formula  space group  system  theory  remark  result  lab value
(114) Ni$_2$MgSi$_2$ surface  #139  no spin  DFT-r2SCAN  -  E$_{surf}$ 1.41 J/m²  -
ReSrO$_4$  #63  -  DFT-HSE06  -  ΔE$_f$ -2.10 eV per atom  -
Ba$_2$OTe  #129  -  DFT-HSE06  -  computed band gap E$_g$ 2.61 eV  optical gap = 3.0 eV (approximate value)
AuTaHfN  #164  -  DFT-r2SCAN  -  net spin moment 0.00 μB/atom  -
AlGa$_2$Ru$_2$  #139  -  DFT-r2SCAN  -  ΔE$_f$ -0.49 eV per atom  -
V$_2$O$_5$  #85  -  r²SCAN+D4  -  mass density 3.51 g cm⁻³  V2O5 (orthorhombic, Pmmn): density = 3.36 g/cm³
NiSi2  Fm-3m  (111) surface  PET-MAD, on structures that it relaxed and DFT didn't  on (111), next to Si  dissociative adsorption barrier of gas-phase H$_2$ (MLIP, on MLIP-relaxed structures) 0.81 eV; MLIP transition-state energy for H$_2$ dissociation on MLIP-relaxed structures 0.81 eV; co-adsorption energy of neighbouring H$_2$ fragments from a machine-learning interatomic potential at its own optimised geometries -0.80 eV  -
SnBeN$_2$  #156  -  r²SCAN+rVV10  -  net spin moment 0.00 μB/atom  -
(001) stannite CdAg$_2$GeSe$_4$ surface  #121  -  DFT-PBEsol  -  E$_{surf}$ 0.22 J/m²  -
(011) RuBiS surface  #61  -  DFT-r2SCAN  -  E$_{surf}$ 1.10 J/m²  -
Cr3Pt2N2  P-3m1  -  DFT-r2SCAN  -  ΔE$_f$ -0.52 eV per atom  -
Rb3BiO3  P213  (110) surface  DFT-r2SCAN  -  E$_{surf}$ 0.30 J/m²  -